CuGe (space group P63/mmc) by r2SCAN+rVV10 => magnetic moment 0.0 Bohr magnetons per atom
Co<sub>2</sub>IrMn<sub>2</sub>Sb (space group P-3m1, No. 164) by r2SCAN meta-GGA => magnetic moment 1.7 Bohr magnetons per atom
BF<sub>4</sub>Rb (space group P4/n, No. 85) by r2SCAN meta-GGA => magnetic moment 0.0 Bohr magnetons per atom
AlCsI<sub>2</sub>Se (space group Immm, No. 71) by DFT (PBE) => magnetic moment 0.0 Bohr magnetons per atom
RbLa2TaO6 (space group P-31m) by HSE06 hybrid DFT => magnetic moment 0.0 Bohr magnetons per atom
N<sub>2</sub>UZr (space group R-3m, No. 166) by r2SCAN meta-GGA => magnetic moment 0.5 Bohr magnetons per atom
Ba<sub>3</sub>Fe<sub>2</sub>NiO<sub>9</sub> (space group P6<sub>3</sub>/mmc, No. 194) by r2SCAN meta-GGA => magnetic moment 0.0 Bohr magnetons per atom
RbMoBr6 (space group R-3m, #166) by r2SCAN+rVV10 => magnetic moment 0.1 Bohr magnetons per atom
Ti2SiTe2 (space group R-3m) by DFT (PBE) => magnetic moment 0.0 Bohr magnetons per atom
Rb2Pt3S4 (space group Fmmm) by r2SCAN meta-GGA => magnetic moment 0.0 Bohr magnetons per atom
Mg<sub>2</sub>Na<sub>3</sub>O<sub>6</sub>Sb (space group C2/m, No. 12) by DFT (PBE) => magnetic moment 0.0 Bohr magnetons per atom
BaCuSb (space group P63/mmc) by r2SCANh => magnetic moment 0.0 Bohr magnetons per atom
IrReO4 (space group Cmmm) by DFT (PBEsol) (remark: the magnetic order is undecided) => magnetic moment 0.0 Bohr magnetons per atom
B<sub>2</sub>BaC<sub>6</sub> (space group P6/mmm, No. 191) by r2SCAN meta-GGA => magnetic moment 0.0 Bohr magnetons per atom
AlB3O6 (space group P-31m) by r2SCAN+rVV10 => magnetic moment 0.0 Bohr magnetons per atom
Rb2MoBr4 (space group P4/mmm, #123) by r2SCAN+U => magnetic moment 0.0 Bohr magnetons per atom